At the r2SCAN+rVV10 level, neutral v_Se in orthorhombic GeSe (Se-rich) shows a defect formation enthalpy ΔHf of 2.46 eV. According to DFT (r2SCAN), neutral v_Mg in ilmenite-type GeMgO3 (Mg-rich) has a defect formation enthalpy ΔHf of 9.73 eV. According to DFT (r2SCAN), neutral v_La in LaPd5 (space group No. 191) (La-rich) has a defect formation enthalpy ΔHf of 5.99 eV. According to DFT (r2SCAN), neutral v_Ti in ω-Ti (site 2d at 1/3 2/3 0.5, Ti-rich) has a defect formation enthalpy ΔHf of 1.88 eV. Measurements on Ti (P63/mmc) find a vacancy formation energy of 1.27 eV. At the DFT (r2SCAN) level, neutral v_Al in Heusler AlCo2Zr (Al-rich) (remark: ends as Co on Al's site beside a vacancy of Co) shows a defect formation enthalpy ΔHf of 2.96 eV. At the DFT (r2SCAN) level, neutral v_Sr in Aurivillius-phase Bi2O9SrTa2 (space group No. 36) (Sr-rich) shows a defect formation enthalpy ΔHf of 9.73 eV. At the DFT (r2SCAN) level, neutral v_N in FeLi3N2 (space group No. 72) (N-rich) shows a defect formation enthalpy ΔHf of 3.01 eV. At the r2SCAN+rVV10 level, neutral v_Te in Ga2Se2Te (space group No. 109) (Te-rich) shows a defect formation enthalpy ΔHf of 2.22 eV.